Computed values

An O atom (bonded to 1 In, 1 Ga and 1 Zn; 2.36 Å from the defect) at an O vacancy (charge +2; the missing O was bonded to 2 In and 1 Ga; nearest metals Ga at 2.1 Å, In at 2.2 Å, In at 2.3 Å, In at 3.2 Å and Zn at 3.3 Å) in amorphous In-Ga-Zn oxide (In:Ga:Zn = 3:1:1) was studied in LAK on r2SCAN geometries (remark: such values missed their lab check; a learned potential made the glass; includes a lasting rearrangement of the glass), where its quadrupole coupling C_Q of ¹⁷O equals 5.14 MHz.
An O atom (bonded to 1 Ga and 3 Zn; 2.94 Å from the defect) at an O vacancy holding two H (charge +2; as one H on metal and a hydroxyl; the missing O was bonded to 1 Ga and 3 Zn; nearest metals Zn at 1.7 Å, Zn at 2.0 Å, Zn at 2.9 Å, Ga at 3.0 Å and Zn at 3.1 Å) in amorphous Ga-Zn-O with Ga:Zn = 1:2 was studied in HSE06 on r2SCAN geometries (remark: such values missed their lab check; a learned potential made the glass; includes a lasting rearrangement of the glass), where its quadrupole coupling C_Q of ¹⁷O equals 4.70 MHz.
Within HSE06 on r2SCAN geometries, an O atom (bonded to 3 In; 3.72 Å from the defect) at an O vacancy (charge +2; the missing O was bonded to 2 In and 2 Ga; nearest metals Ga at 2.3 Å, Ga at 2.3 Å, In at 2.4 Å, In at 2.4 Å and In at 3.6 Å) in amorphous In-Ga-O with In:Ga = 2:1 (remark: such values missed their lab check; a learned potential made the glass) is found to have a quadrupole coupling C_Q of ¹⁷O of 5.17 MHz.
An O atom (bonded to 3 In; 2.45 Å from the defect) at an O vacancy holding two H (charge +2; as one H on metal and a hydroxyl; the missing O was bonded to 2 In and 2 Ga; nearest metals Ga at 2.0 Å, In at 2.3 Å, Ga at 2.3 Å, In at 3.0 Å and In at 3.3 Å) in amorphous In-Ga-O with In:Ga = 1:1 was studied in HSE06 on r2SCAN geometries (remark: such values missed their lab check; a learned potential made the glass), where its quadrupole coupling C_Q of ¹⁷O equals 4.50 MHz.
An O atom (bonded to 2 In and 2 Zn; 2.71 Å from the defect) at an O vacancy holding two H (charge 0; as two H on metals; the missing O was bonded to 1 In and 3 Zn; nearest metals Zn at 1.9 Å, Zn at 2.0 Å, In at 2.1 Å, Zn at 2.7 Å and Zn at 2.9 Å) in amorphous In-Zn oxide (In:Zn = 1:2) was studied in LAK on r2SCAN geometries (remark: such values missed their lab check; a learned potential made the glass), where its quadrupole coupling C_Q of ¹⁷O equals -2.94 MHz.
An O atom (bonded to 3 In and 1 Zn at 1.97 to 2.37 Å) in amorphous In-Zn-O with In:Zn = 2:1 (pristine, quenched model 7) was studied in r2SCAN with semicore states (remark: such values missed their lab check; a learned potential made the glass), where its quadrupole coupling C_Q of ¹⁷O equals -3.65 MHz.
Within HSE06 on r2SCAN geometries, an O atom (bonded to 3 In and 1 Ga; 3.61 Å from the defect) at interstitial H (charge +1; as a hydroxyl; nearest metals Ga at 2.3 Å, Ga at 2.4 Å, In at 2.5 Å, Ga at 3.0 Å and In at 3.0 Å) in amorphous In-Ga oxide (In:Ga = 1:2) (remark: such values missed their lab check; a learned potential made the glass) is found to have a quadrupole coupling C_Q of ¹⁷O of -1.24 MHz.
Within HSE06 on r2SCAN geometries, an O atom (bonded to 2 Ga and 1 Zn; to 3 Ga without the defect; 3.99 Å from the defect) at interstitial H (charge -1; as a hydroxyl; nearest metals Zn at 2.2 Å, Zn at 2.3 Å, Zn at 2.4 Å, Zn at 2.5 Å and Zn at 2.8 Å) in amorphous Ga-Zn-O with Ga:Zn = 1:1 (remark: such values missed their lab check; a learned potential made the glass; metals trap two of the electrons; includes a lasting rearrangement of the glass) is found to have a quadrupole coupling C_Q of ¹⁷O of -4.56 MHz.
An O atom (bonded to 1 In and 2 Ga; to 1 In, 2 Ga and 1 Zn without the defect; 3.69 Å from the defect) at interstitial H (charge +1; as a hydroxyl; nearest metals Zn at 2.3 Å, Zn at 2.4 Å, Zn at 2.5 Å, Zn at 2.6 Å and In at 2.8 Å) in amorphous In-Ga-Zn oxide (In:Ga:Zn = 1:3:6) was studied in HSE06 on r2SCAN geometries (remark: such values missed their lab check; a learned potential made the glass; includes a lasting rearrangement of the glass), where its quadrupole coupling C_Q of ¹⁷O equals 4.52 MHz.
An O atom (bonded to 3 Ga at 1.88 to 1.94 Å) in amorphous In-Ga oxide (In:Ga = 1:5) (defect-free, quenched sample 7) was studied in r2SCAN with semicore states (remark: such values missed their lab check; a learned potential made the glass), where its quadrupole coupling C_Q of ¹⁷O equals 4.87 MHz.
An O atom (bonded to 1 In and 3 Zn; 2.79 Å from the defect) at interstitial H (charge -1; as H on metal; nearest metals Zn at 1.7 Å, Zn at 1.7 Å, Zn at 2.6 Å, Zn at 2.7 Å and Zn at 3.0 Å) in amorphous In-Ga-Zn oxide (In:Ga:Zn = 2:1:3) was studied in HSE06 on r2SCAN geometries (remark: such values missed their lab check; a learned potential made the glass; usually not the lowest form at this charge; includes a lasting rearrangement of the glass), where its quadrupole coupling C_Q of ¹⁷O equals -1.84 MHz.
An O atom (bonded to 3 Ga; 2.83 Å from the defect) at an O vacancy holding two H (charge +2; as one H on metal and a hydroxyl; the missing O was bonded to 3 Ga; nearest metals Ga at 1.8 Å, Ga at 1.8 Å, Ga at 2.5 Å, Ga at 3.3 Å and Ga at 3.4 Å) in amorphous Ga-Zn oxide (Ga:Zn = 5:1) was studied in HSE06 on r2SCAN geometries (remark: such values missed their lab check; a learned potential made the glass), where its quadrupole coupling C_Q of ¹⁷O equals 6.55 MHz.